{"formula": "O vacancy near the o-Hf0.5Zr0.5O2(100)/a-Al2O3 interface", "case": "a-Al2O3 side, 3.9 Å from interface 2, site with 3 Al nearest neighbors", "xc": "HISS", "remark": "one site in one model; shallow levels aren't counted; a nearby site is lower; a lower state of another sort isn't counted; includes a wider rearrangement of the stack; a lower structure may be missing", "stable charge state (E_F at VBM of orthorhombic Hf0.5Zr0.5O2) [e]": 2, "stable charge q for E_F at the CBM of orthorhombic Hf0.5Zr0.5O2 [e]": 0.00}